Simulation summary

formula & symmetry & functional & calculated smallest direct gap [eV] \\
\hline
Cs$_{2}$FBr & No. 166 & GGA-PBE & 4.323 \\